DFT results

- ZnO (zinc oxide), potassium incorporated on the zinc sublattice, charge 0, spin 1/2, about Cs symmetry, nucleus: Zn with 4 O at 1.95 to 1.98 Å, 4.67 Å from the atom with the most spin, mean of 2 alike: hybrid DFT (HSE06) (remark: the sign means little, as η is near 1) quadrupole coupling eQVzz/h of ⁶⁷Zn -5.27 MHz, field-gradient asymmetry η 0.98
- sapphire (alumina), zinc incorporated on the aluminum sublattice paired with lanthanum incorporated on the aluminum sublattice, charge 0, spin 1/2, about C1 symmetry, nucleus: Zn with 4 O at 1.88 to 2.06 Å, part of the defect, 2.43 Å from the atom with the most spin: PBEsol on HSE06 geometries quadrupole coupling eQVzz/h of ⁶⁷Zn 25.1 MHz, net spin on the atom (in its Voronoi cell) 0.011 electrons